First-principles data

- Mg4Hg2TeS5 [P1, No. 1]: PET-OMAD-S (machine-learned potential) shear modulus (Hill average) 15.17 GPa, Young's modulus (Hill average) 41.48 GPa, highest zone-centre vibration of the computed cell 356.9 cm⁻¹, energy of mixing from Mg2HgTe3 and Mg2HgS3 in the Cc structure 25.07 meV/atom, Poisson's ratio (Hill average) 0.367, longitudinal speed of sound in a polycrystal 4.061 km/s